Calculated properties

formula & space group & case & functional & remark & result \\
\hline
gaseous RhCl(CO)3 & - & name: tricarbonylchlororhodium & binary-encounter-Bethe (BEB) theory on G0W0 levels//ωB97X-D3(BJ) & not checked against measurements & electron-impact ionization rate coefficient (Maxwellian electrons, kT = 2 eV) 5.4e-16 m³/s; electron-impact ionization rate coefficient (Maxwellian electrons, kT = 3 eV) 4e-15 m³/s; electron-impact ionization rate coefficient (Maxwellian electrons, kT = 5 eV) 2.4e-14 m³/s; electron-impact ionization rate coefficient (Maxwellian electrons, kT = 10 eV) 1.2e-13 m³/s \\
monoclinic ZrO2 & P21/c & Mo on Zr's site, charge 0, spin 1, about C1 symmetry, nucleus: Mo with 7 O at 2.02 to 2.21 Å, part of the defect and with the most spin & HSE06 & transition-metal guests' couplings missed their lab check; the orbital term is left out, and may be large & isotropic ⁹⁵Mo hyperfine coupling a 91.5 MHz; axial ⁹⁵Mo hyperfine coupling b (A∥ = a + 2b) -9.35 MHz \\
bare In0.5Ga0.5As(110) surface & - & N atom (bonded to 2 H and N) of intact adsorbed N2H4, at a coverage of 0.69/nm² & PBEsol ΔSCF on r2SCAN+rVV10 geometries & its lab check passed, but had no case like this; the alloy is an ordered stand-in & core-level N 1s binding energy (from the vacuum level of the adsorbate-free surface, calibrated to one measured line) 404.62 eV \\
amorphous oxide with a metal composition of In:Ga:Zn = 5:1:3 & - & O atom (bonded to 4 In; to 3 In without the defect; 2.93 Å from the defect) at an O vacancy holding one H (charge -1; as H on metal; the missing O was bonded to 2 In and 2 Zn; nearest metals In at 1.6 Å, In at 2.0 Å, Zn at 2.1 Å, Zn at 3.2 Å and Zn at 3.5 Å) & HSE06 on r2SCAN geometries & such values missed their lab check; a learned potential made the glass; metals trap two of the electrons, and in HSE06 such forms are almost never as stable as charge +1 & quadrupole coupling C_Q of ¹⁷O 1.68 MHz \\
the reaction Ir(CH2CHCHCH2)(Cp)* → Ir(CH2CHCHCH2)* + (Cp)* on Ir(111) precovered with 7.4 O per nm² & - & 1.61 nm² cell & RPBE//rev-vdW-DF2 & DFT didn't follow the whole path; the clean surface's value is doubtful; it binds differently on the clean surface & energy of the transition state less that on the clean surface, both relative to the gas 0.40 eV \\
hydroxylated α-Al2O3(0001) with 15.3 bridging OH/nm² & - & reaction O-H* + Fe(iPr-amd)2 → O-Fe(iPr-amd)* + HiPr-amd (first ligand exchange; iPr-amd = N,N'-diisopropylacetamidinato), lateral cell area of 1.37 nm² & HSE06-D3(BJ)//r2SCAN+rVV10 & not checked against measurements & adsorption energy before reaction (negative if bound) -1.52 eV; reaction energy (from the separated reactants to the separated products) -0.62 eV; reaction energy (from the separated reactants to the separated products, at the best site found) -0.97 eV; reaction energy (from the separated reactants to the adsorbed products, before desorption) -1.60 eV; desorption energy of the gaseous product 0.97 eV \\
atomic silicon at the coherent boundary between (111)-oriented Cu and two-layer h-BN & - & lowest-energy site, one solute atom per 0.66 nm², 1:1 surface unit cell match, twist angle 0°, BN strain 0.7% and 0.7% & r2SCAN+rVV10 & an idealized interface, with no sites tried inside the BN & shortest Si-Cu distance from the solute 2.49 Å; shortest Si-N distance from the solute 3.25 Å; Bader charge of the Si solute 0.02 e; Hirshfeld magnetic moment of the Si solute 0.00 μB; Voronoi volume of the Si solute 13.7 Å³ \\
perovskite-type SrTiO3 in which sodium replaces 4 of the strontium atoms and niobium replaces 4 of the titanium atoms in 8 formula units & - & SG P1, 1 SQS cell, unstressed & PBEsol & not checked against measurements & highest zone-center optical phonon (40-atom cell, no LO-TO splitting) 873 cm-1 \\